Within r²SCAN, Sc₂RuCo₃ [R3̄m, #166] (remark: without LO-TO splitting) is found to have a highest zone-center phonon frequency of 323 cm⁻¹.

CaScSb [I4/mmm, #139] was studied in PET-OMAD-S (machine-learned potential), where its elastic constant C44 equals 27.60 GPa, its Poisson's ratio (Hill average) equals 0.246, its longitudinal speed of sound in a polycrystal equals 4.517 km/s, its transverse speed of sound in a polycrystal equals 2.621 km/s and its elastic Debye temperature equals 290.7 K.